Computed values

crystal, symmetry, system, method, remark, result
TiMoGe₂, "Imm2, orthorhombic", -, BEEF-vdW, -, "near-Fermi-level density of states (DOS, window half-width ≈ 0.2 eV) 0.743 states/eV per atom; Fermi velocity averaged over the Fermi surface 3.691 10⁵ m/s"
CuAuF₄, "C2/m, monoclinic", -, PBEsol+SOC, -, "near-Fermi-level density of states (DOS, window half-width ≈ 0.4 eV) 0.511 states/eV per atom; largest on-site spin moment 0.001 μ_B"
Sn₂TaNbO₇, "Cm, monoclinic", -, r2SCAN, -, theoretical density 6.655 g cm⁻³; mean nearest-neighbor separation 1.934 angstrom; lattice parameter a 8.096 angstrom; b 7.027 angstrom; cell length c 5.480 angstrom; β angle of the conventional unit cell 93.85 deg
KTl₂AlF₆, "Fm-3m, cubic", -, PBEsol, -, ΔEf -2.72 eV per atom
LaPdPt4, Cmmm, -, r2SCAN, without LO-TO splitting, ω_max(Γ) 241 cm-1
CaClI, "C2/m, monoclinic", -, r2SCAN+D3(BJ), doubtful, directionally averaged hole effective mass (harmonic mean) 1.270 m0
AgGaSe2O8, C2/m, -1% biaxial strain in the (001) plane, LDA, -, calculated Eg^dir 1.423 eV
AgSnSb, "F-43m, cubic", -, PBEsol+D3, -, ΔEf 0.07 eV per atom